First-principles data

[r2SCAN] monoclinic Ba3SrN2F2 in Cm, No. 8: mean phonon frequency (Ba) = 93 cm-1, mean phonon frequency (Sr) = 125 cm-1, mean phonon frequency (N) = 276 cm-1, mean phonon frequency (F) = 154 cm-1
[r2SCAN+rVV10] tetragonal ZnH2Cl2 in P42/mmc, No. 131 (remark: At 298 K the displacement of H is too large for harmonic theory to hold): mean phonon frequency (Zn) = 149 cm-1, mean phonon frequency (H) = 916 cm-1, mean phonon frequency (Cl) = 184 cm-1
[r2SCAN+U] rhombohedral NiSi(BO3)2 in R-3, No. 148: mean phonon frequency (Ni) = 216 cm-1, mean phonon frequency (Si) = 499 cm-1, mean phonon frequency (B) = 917 cm-1, mean phonon frequency (O) = 590 cm-1
[r2SCAN] orthorhombic CaCTeO5 in Pbca, No. 61: mean phonon frequency (Ca) = 203 cm-1, mean phonon frequency (C) = 1000 cm-1, mean phonon frequency (Te) = 180 cm-1, mean phonon frequency (O) = 473 cm-1